Simulation summary

Q: What does r2SCAN+U give for inverse spinel Fe₂NiO₄ (space group Imma, #74)?
A: The bulk modulus is 198 GPa.
In experiments on Fe2NiO4 (spinel, Fd-3m), the bulk modulus is 182 GPa.

Task: estimate the r2SCAN result for ordered ZnTe₀.₈Se₀.₂ (space group I-4, #82).
Answer: bulk modulus 52 GPa